DFT results

PET-OMAD-S (machine-learned potential) predicts that Lu2La2S4TeSe [C2] (remark: doubtful: the cell and its end members may not have kept one structure) has a mixing enthalpy with respect to C2/m Lu4S4TeSe and C2/m La4S4TeSe of 9.620 meV/atom.

r2SCAN+D4+SOC predicts that Lu3LaS4TeSe [P1] has a mixing enthalpy with respect to C2/m Lu4S4TeSe and C2/m La4S4TeSe of 23.89 meV/atom.